An O atom (bonded to 2 In and 2 Zn; 3.24 Å from the defect) at an O vacancy (charge +2; the missing O was bonded to 3 In; nearest metals In at 2.1 Å, In at 2.3 Å, In at 2.4 Å, In at 3.0 Å and In at 3.2 Å) in amorphous In-Ga-Zn oxide (In:Ga:Zn = 5:1:6) was studied in HSE06 on r²SCAN geometries (remark: such values missed their lab check; a learned potential made the glass), where its electric quadrupole coupling constant C_Q of the O-17 nucleus equals -2.27 MHz. An In atom (bonded to 4 O; to 5 O without the defect; 2.68 Å from the defect) at an O vacancy (charge +2; the missing O was bonded to 2 In, 1 Ga and 1 Zn; nearest metals In at 2.1 Å, Ga at 2.4 Å, In at 2.7 Å, Zn at 2.7 Å and In at 3.5 Å) in amorphous 2:1:1 indium-gallium-zinc oxide was studied in LAK on r²SCAN geometries (remark: such values missed their lab check, which had only other elements; a learned potential made the glass), where its ¹¹⁵In nuclear quadrupole coupling constant (C_Q) equals 282 MHz. A Zn atom (bonded to 4 O; 3.86 Å from the defect) at interstitial H (charge -1; as H on metal; nearest metals Zn at 1.7 Å, Zn at 1.7 Å, Ga at 2.5 Å, Ga at 3.1 Å and Ga at 3.3 Å) in gallium zinc oxide (amorphous, 2 Ga per 1 Zn) was studied in DFT (r2SCAN) (remark: such values missed their lab check; a learned potential made the glass; usually not the lowest form at this charge; includes a lasting rearrangement of the glass; the sign means little, as η is near 1), where its ⁶⁷Zn quadrupole coupling constant (C_Q) equals -10.3 MHz and its asymmetry parameter η of the electric field gradient tensor equals 0.97. Within DFT (r2SCAN), an In atom (bonded to 5 O; 3.86 Å from the defect) at interstitial H (charge +1; as a hydroxyl; nearest metals Zn at 2.4 Å, Zn at 2.4 Å, Zn at 2.6 Å, Ga at 2.8 Å and Zn at 2.8 Å) in amorphous 1:3:6 indium-gallium-zinc oxide (remark: not checked against measurements; a learned potential made the glass; includes a lasting rearrangement of the glass; without the cell's charged background, about 0.2 eV higher per unit of positive charge; with the core hole its sign may differ) is found to have a ΔE_B(In 1s, initial state) with respect to the pristine-film In average of 0.26 eV and an initial-state ΔBE(In 1s) vs. the same atom without the defect of 0.18 eV. The (Pt_Si–S_Si) defect complex in elemental silicon (Si) (charge 0, spin 1, about C3v symmetry, nucleus: Si with 1 Pt at 2.32 Å and 3 Si at 2.34 to 2.36 Å, 2.32 Å from the atom with the most spin, mean of 3 alike) was studied in r²SCAN on HSE06 geometries (remark: the ground state is unsure; sensitive to the k-mesh), where its N↑ − N↓ in the atom's Voronoi cell equals 0.196 electrons. the oxygen-vacancy–hydrogen complex near the interface of m-HfO2(001) grown on a-SiO2 (0.8 Å into the monoclinic HfO2 from interface 2) was studied in TASK (remark: one site in one model; shallow levels aren't counted; the passivant doesn't stay bonded at the defect; includes a wider rearrangement of the stack; its depth differs with its charge), where its favoured charge state with the Fermi level at the valence band edge of monoclinic HfO2 equals 3 e and its charge state of lowest formation energy, Fermi level at the CBM of monoclinic HfO2 equals -1 e. Within HSE06 ΔSCF, a Si atom (bonded to 1 O at 1.67 Å, 1 N at 1.71 Å and 2 Si at 2.30 to 2.32 Å; bonded to the added N; 0.7 Å into the Si from the Si/SiO2 interface at the channel's upper face) at a Si dangling bond (backed by two Si and one O) with added NH2 (charge 0; 0.2 Å into the amorphous SiO2 from the Si/SiO2 interface at the channel's upper face) in a stack of HfO2 on SiO2/Si(001) (remark: atoms' shifts narrowly missed their lab check; one small model of the interface; the frozen core made Si's shifts 12% too large in test molecules) is found to have a Si 2p core-level binding-energy shift ΔE_B from the average peak position inside the pristine silicon of 1.09 eV. Within hybrid DFT (HSE06), the (Sn_Si–Cu_i) defect complex in α-quartz silicon(IV) oxide [P3221] (charge +2, spin 1/2, about C1 symmetry, nucleus: O with 2 Si at 1.68 Å and 1 Cu at 1.91 Å, 1.91 Å from the atom with the most spin) is found to have a p contribution to the site's PAW-sphere spin magnetisation of 0.038 electrons. Cl occupying the oxygen site in a-InGaZnO4 (at an O site originally bonded to Ga at 1.83 Å, Ga at 1.85 Å, Zn at 1.96 Å) was studied in DD-PBE0 (remark: a learned potential made the glass; not checked against measurements; one site in one model), where its Fermi level, counted upwards from the conduction band minimum, at which the ion takes two electrons and parts into a neutral O vacancy and a distant ion (charge +1) equals 0.17 eV. Within r²SCAN+rVV10//rev-vdW-DF2, the reaction Ru(cymene)(tmm)* → Ru(cyclo[C(C(CH3)2)CHCHC(CH3)CHCH])(tmm)* + H* on Ru(0001) precovered with 1.9 tmm per nm² (1.59 nm² cell, cymene: p-cymene, tmm: trimethylenemethane) (remark: the same calculation in rev-vdW-DF2 missed its lab check on clean surfaces' barriers; the barrier may be too high, as the path starts above the reactants' lowest state; it binds differently on the clean surface) is found to have a change in transition-state energy from the clean surface, with both energies relative to the gas of 1.63 eV. A free-standing 0.66 nm thick (112) film of NbP [I41md] (6 atomic layers, unlike faces with the top one Nb-terminated, with 3.4 H atoms/nm² adsorbed in an ordered layer on the top face, 300 K, current along [1-10]) was studied in PBEsol on rescaled r²SCAN geometries (remark: not checked against measurements), where its width-normalized ballistic conductance equals 2.68 G₀/nm, its ballistic conductance per unit cross-sectional area equals 0.319 ×10¹⁵ S/m², its ratio of ballistic conductance per cross-sectional area to that of the bulk equals 4.43 and its conductivity ratio σ/σ_bulk assuming equal, constant relaxation times equals 1.83. Within DD-PBE0 on HSE06 geometries, the (Cl_C–P_C) defect complex in 4H-carborundum (4H polytype, charge -1, spin 1/2, on the hexagonal site of C and the quasi-cubic site of C, about C1 symmetry, nucleus: C with 4 Si at 1.86 to 1.89 Å, 4.42 Å from the atom with the most spin) (remark: probably depends on the cell's size) is found to have an isotropic ¹³C hyperfine coupling constant of 24.0 MHz, an anisotropic ¹³C HFC A_aniso (A∥ = A_iso + 2A_aniso) of 0.76 MHz and a N↑ − N↓ in the atom's Voronoi cell of 0.011 electrons. Within PBEsol on HSE06 geometries, the (Mg_Hf–Y_Hf) defect complex in baddeleyite-type hafnium(IV) oxide (charge 0, spin 1/2, about C1 symmetry, nucleus: O with 3 Hf at 2.05 to 2.14 Å, 3.28 Å from the atom with the most spin) is found to have an a_iso(¹⁷O) of -12.3 MHz, a ¹⁷O anisotropic hfi parameter (A∥ − a)/2 of -17.3 MHz, a ¹⁷O nuclear quadrupole coupling e²Qq/h of 1.03 MHz and a N↑ − N↓ in the atom's Voronoi cell of 0.109 electrons. the gas-phase ligand exchange WOCl4 + GeH4 → WH(O)Cl3 + GeH3Cl was studied in PW6B95-D3(BJ)//ωB97X-D3(BJ) (remark: not checked against measurements), where its ΔH of reaction at 298 K equals 13.7 kJ mol⁻¹. The point defect Ni_i in red copper oxide (Cu2O) [Pn-3m] (in the lowest form on its migration path) was studied in hybrid DFT (HSE06) (remark: a rival form or path lies close; not checked against measurements), where its relaxation volume of the defect with charge +1, electron chemical potential at the VBM equals 11.3 Å3 and its relaxation volume for q = +1, E_F at the CBM equals 15.1 Å3. Within DFT (r2SCAN), Pt on Ga's site in zinc-blende GaP [F-43m] (in its lowest form at each charge) (remark: the spin is unsure; not checked against measurements) is found to have an isotropic elastic dipole in charge state 0 (positive for lattice expansion) of -0.7 eV.